Simulation summary

Task: estimate the TM result for a neutral vacant tin site (Va(Sn)) in Ba2BiO6Sn (Fm-3m) (simulation box of 40 atoms).
Answer: DOS near EF (about ±0.4 eV) 0.070 states/eV per atom

Task: estimate the r2SCAN meta-GGA result for aluminum on the gallium site (Al(Ga)) in ClGa4La3 (I4/mcm) (1 of 16 replaced).
Answer: DOS near EF (about ±0.4 eV) 0.352 states/eV per atom

Task: estimate the HSE06 hybrid DFT result for Ra2ScWO6 (Fm-3m).
Answer: DOS near EF (about ±0.4 eV) 0.249 states/eV per atom

Q: What does GGA-PBEsol give for a neutral nitrogen antisite on the carbon site (N(C)) (next to 4 Nb and 1 Ti) in CNNbTi (P-6m2) (simulation box of 36 atoms)?
A: The DOS near EF (about ±0.4 eV) is 0.481 states/eV per atom.